Simulation summary

Compound  Symmetry  Theory  Transverse speed of sound in a polycrystal [km/s]  Elastic Debye temperature [K]
BiLi₉Sb₂  Immm, orthorhombic  PET-OMAD-S (machine-learned potential)  2.291  290.8
ordered Y₃GeTe₀.₅Se₁.₅  C2, monoclinic  SevenNet-l3i5 (machine-learned potential)  2.291  257.6
AgLuSrSe₃  C2/m, monoclinic  PBEsol  2.004  229.0
VY₂AsO₈  I4̄m2, tetragonal  PET-OMat-S (machine-learned potential)  3.412  476.0